r2SCAN run on zinc-blende GeSi [F-43m], Ga on Si's site, ordered model, charge -1 finished: on-site force constant of Ga (in any direction) = 10.9 eV/Å²